DFT results

LAK on r2SCAN geometries run on AlSb (space group F-43m) doped with 5.4×10²⁰ cm⁻³ Sn occupying 3.12% of the Al sublattice, periodically repeated neutral impurity, at the pure host's r2SCAN+rVV10 lattice constants, SOC not included (remark: not checked against measurements; its carriers are neither clearly free nor bound; the conduction band edge is ill-defined) finished: shift on doping of the lowest level into which the conduction band edge splits (minority spin) = -0.121 eV, spectral weight of the lowest level into which the conduction band edge splits (minority spin) = 49 %, shift on doping of the second-lowest level into which the conduction band edge splits (minority spin) = 0.055 eV, spectral weight of the second-lowest level into which the conduction band edge splits (minority spin) = 47 %
r2SCAN on r2SCAN+rVV10 geometries run on 2H-WS2 (P63/mmc) with Os on 4.17% of the W sites (7.7×10²⁰ cm⁻³), bulk layered crystal, periodic array of neutral dopants, at the undoped r2SCAN+rVV10 lattice, site symmetry mm2, no spin-orbit coupling (remark: not checked against measurements) finished: shift on doping of the lowest level into which the conduction band edge splits = -0.229 eV, spectral weight of the lowest level into which the conduction band edge splits = 15 %, shift on doping of the second-lowest level into which the conduction band edge splits = -0.159 eV, spectral weight of the second-lowest level into which the conduction band edge splits = 12 %, shift on doping of the third-lowest level into which the conduction band edge splits = -0.027 eV, spectral weight of the third-lowest level into which the conduction band edge splits = 36 %